{"compound": "MgCd2SeTe2", "space_group": "P3m1", "system": "(11-20) surface plane, d_slab = 4.5 Å", "method": "DFT-PBEsol", "remark": "doubtful: it includes the strain energy of another functional's geometry", "surface energy [J/m²]": 0.3}
{"compound": "tantalum arsenide", "space_group": "I41md", "system": "(110) surface plane, d_slab = 6.1 Å", "method": "MACE-MPA-0+D3(BJ) (machine-learned potential)", "surface energy [J/m²]": 2.4}
{"compound": "InGa2Sb3", "space_group": "P3m1", "system": "(11-20) surface plane, d_slab = 8.8 Å", "method": "PET-MAD-S 1.6 (machine-learned potential)", "surface energy [J/m²]": 0.5}
{"compound": "Al2CoRu", "space_group": "P4/mmm", "system": "(110) surface plane, d_slab = 10.3 Å", "method": "PW91", "remark": "doubtful: it includes the strain energy of another functional's geometry", "surface energy [J/m²]": 2.1}
{"compound": "NiPt2Fe", "space_group": "Pmmm", "system": "(110) surface plane, d_slab = 4.3 Å", "method": "PET-OMat-S (machine-learned potential)", "surface energy [J/m²]": 1.7}
{"compound": "CuPt-ordered GaP0.5As0.5", "space_group": "R3m", "system": "(11-20) surface plane, d_slab = 3.9 Å", "method": "WC", "surface energy [J/m²]": 0.6}
{"compound": "NiCoSi2", "space_group": "Pmm2", "system": "(110) surface plane, d_slab = 4.3 Å", "method": "DFT-PBEsol", "surface energy [J/m²]": 1.5}
{"compound": "C14 YMg2", "system": "(10-10) surface plane, d_slab = 15.6 Å", "method": "DFT-r2SCAN", "remark": "doubtful: it includes the strain energy of another functional's geometry", "surface energy [J/m²]": 1.0}
{"compound": "HgY", "space_group": "Pm-3m", "system": "(110) surface plane, d_slab = 15.6 Å", "method": "DFT-r2SCAN", "surface energy [J/m²]": 1.0}
{"compound": "In2GaAl2As5", "space_group": "R3m", "system": "(11-20) surface, 8.3 Å film", "method": "PET-OMAD-S+D3(BJ) (machine-learned potential)", "surface energy [J/m²]": 0.9}
{"compound": "fluorite-type cobalt disilicide", "space_group": "Fm-3m", "system": "(110) surface plane, d_slab = 7.5 Å", "method": "DFT-PBE", "remark": "doubtful: it includes the strain energy of another functional's geometry", "surface energy [J/m²]": 1.7}
{"compound": "ordered Sn0.5Ge0.5Se0.5Te0.5", "space_group": "R3m", "system": "(11-20) surface plane, d_slab = 4.2 Å", "method": "revPBE", "remark": "doubtful: it includes the strain energy of another functional's geometry", "surface energy [J/m²]": 0.2}
{"compound": "NiCoGeSi", "space_group": "P21/m", "system": "(001) surface plane, d_slab = 5.8 Å", "method": "PET-OMat-S (machine-learned potential)", "surface energy [J/m²]": 1.5}
{"compound": "WVN2", "space_group": "Imm2", "system": "(100) surface plane, d_slab = 5.7 Å", "method": "DFT-PBE", "surface energy [J/m²]": 2.6}
{"compound": "NaLiAl2Se4", "space_group": "C2221", "system": "(110) surface, 13.2 Å film", "method": "r2SCAN+rVV10", "remark": "doubtful: it includes the strain energy of another functional's geometry", "surface energy [J/m²]": 0.4}
{"compound": "AlGa2As3", "space_group": "Imm2", "system": "(100) surface plane, d_slab = 8.0 Å", "method": "DFT-r2SCAN", "surface energy [J/m²]": 0.8}
{"compound": "Li2RbH3", "space_group": "P-3m1", "system": "(11-20) surface plane, d_slab = 10.0 Å", "method": "MACE-MPA-0 (machine-learned potential)", "remark": "doubtful: the cells may differ in a second way, such as a distortion that only some of them made, so their differences needn't come from the stated change", "surface energy [J/m²]": -0.3}
{"compound": "Al2GaCu2", "space_group": "P3m1", "system": "(11-20) surface plane, d_slab = 4.1 Å", "method": "rev-vdW-DF2", "remark": "doubtful: it includes the strain energy of another functional's geometry", "surface energy [J/m²]": 1.0}
{"compound": "ordered Hg0.25Zn0.75S", "space_group": "Cm", "system": "(010) surface plane, d_slab = 7.9 Å", "method": "PET-OMat-S (machine-learned potential)", "surface energy [J/m²]": 0.3}
{"compound": "Nb2SC", "space_group": "Imm2", "system": "(010) surface plane, d_slab = 9.5 Å", "method": "DFT-PBE", "surface energy [J/m²]": 2.2}
{"compound": "ordered Sn0.5Ge0.5Te", "space_group": "Cm", "system": "(010) surface plane, d_slab = 4.3 Å", "method": "PET-MAD-S 1.6 (machine-learned potential)", "remark": "doubtful", "surface energy [J/m²]": 0.2}
{"compound": "In2SeS", "space_group": "Pmn21", "system": "(100) surface, 8.2 Å film", "method": "SCAN", "remark": "doubtful: it includes the strain energy of another functional's geometry", "surface energy [J/m²]": 0.5}
{"compound": "potassium bismuth sulfide", "space_group": "R-3m", "system": "(10-10) surface plane, d_slab = 4.8 Å", "method": "PBE+D3", "remark": "doubtful: it includes the strain energy of another functional's geometry", "surface energy [J/m²]": 0.6}
{"compound": "GaCsS2-mC16", "space_group": "C2/c", "system": "(001) surface plane, d_slab = 11.0 Å", "method": "PET-OMAD-S (machine-learned potential)", "surface energy [J/m²]": 0.4}
{"compound": "HgCd2STe2", "space_group": "Imm2", "system": "(010) surface plane, d_slab = 4.5 Å", "method": "PET-MAD-S 1.6+D3(BJ) (machine-learned potential)", "surface energy [J/m²]": 0.3}
{"compound": "Ga2AlP2As", "space_group": "Imm2", "system": "(010) surface, 7.8 Å film", "method": "DFT-PBE", "remark": "doubtful: it includes the strain energy of another functional's geometry", "surface energy [J/m²]": 0.7}
{"compound": "Fe", "space_group": "Fm-3m", "system": "(111) surface, 11.8 Å film", "experimental value": "Fe (Im-3m): mean surface energy = 1.95 J/m² (in ultra high vacuum or helium)", "method": "DFT (LDA)", "remark": "doubtful", "surface energy [J/m²]": 3.6}
{"compound": "MoGeSi", "space_group": "I4mm", "system": "(110) surface plane, d_slab = 4.6 Å", "method": "WC", "remark": "doubtful: it includes the strain energy of another functional's geometry", "surface energy [J/m²]": 2.1}
{"compound": "body-centered cubic vanadium", "system": "(110) surface plane, d_slab = 12.7 Å", "experimental value": "V (bcc, Im-3m): mean surface energy = 2.5 J/m²", "method": "DFT-PBEsol", "remark": "doubtful: it includes the strain energy of another functional's geometry", "surface energy [J/m²]": 2.6}
{"compound": "Fe3Ni2", "space_group": "C2/m", "system": "(110) surface, 3.8 Å film", "method": "PET-OMat-S (machine-learned potential)", "surface energy [J/m²]": 2.5}
{"compound": "Ba2PCl", "space_group": "R-3m", "system": "(11-20) surface plane, d_slab = 9.2 Å", "method": "DFT-PBEsol", "surface energy [J/m²]": 0.6}
{"compound": "Si4CGe3", "space_group": "Cm", "system": "(010) surface plane, d_slab = 5.5 Å", "method": "DFT-PBEsol", "remark": "doubtful: it includes the strain energy of another functional's geometry", "surface energy [J/m²]": 1.0}